Simulation summary

Within B3LYP-D4/C-PCM, the second transition state in the aqueous oxidation of the Si-Si bond of Si(OH)3-SiH2OH (a cluster model of silicon) by HO2⁻ (3 further explicit waters, etchant at 1 mol/L, multistep oxidation; at this point: Si-O forms and Si-O breaks) is found to have a Si-Si distance (bond to the leaving group) of 2.321 Å, a magnitude of the imaginary frequency of 91 cm-1, a Si-O distance (forming bond) of 2.278 Å and an angle between the forming bond and the bond to the leaving group of 70 degrees. Within B3LYP-D4/C-PCM, the intermediate in the aqueous oxidation of the Si-Si bond of SiF-Si across the dimer of a nine-atom cage cut from Si(100) and capped with H (a cluster model of silicon) by peracetic acid (3 further explicit waters, etchant at 1 mol/L, multistep oxidation; at this point: adduct) is found to have a Si-Si distance (bond to the leaving group) of 2.382 Å, a Si-O distance (new bond) of 2.001 Å and an angle between the new bond and the bond to the leaving group of 91 degrees. the third transition state in the aqueous cleavage of the Si-Si bond of Si(SiH3)F2-SiH3 (a cluster model of silicon) by HF2⁻ (3 further explicit waters, etchant at 1 mol/L, associative path; at this point: Si-Si breaks) was studied in B3LYP-D4/C-PCM, where its Si-Si distance (bond to the leaving group) equals 3.509 Å and its magnitude of the imaginary frequency equals 58 cm-1. Within B3LYP-D4/C-PCM, the intermediate in the aqueous cleavage of the Si-Si bond of Si(SiH3)F2-SiH3 (a cluster model of silicon) by HF (4 further explicit waters, etchant at 1 mol/L, associative path; at this point: adduct) is found to have a Si-Si distance (bond to the leaving group) of 2.352 Å.